Computed values

Within ωB97M-V//r2SCAN+rVV10, Me2S2 adsorbed on hydroxylated α-Al2O3(0001), with 15.3 bridging OH per nm² (associative (non-dissociative) adsorption at 0.73 nm⁻²) (remark: not checked against measurements) is found to have an adsorption energy (negative if bound) of -0.61 eV.
Within rev-vdW-DF2, SiF3CH3 adsorbed on Si-terminated CoSi2(111) (remark: this method missed its lab check) is found to have an adsorption energy (negative if bound) of -0.27 eV and a formation energy (against CH4(g), SiH4(g), HF(g) and H2(g)) of -4.14 eV.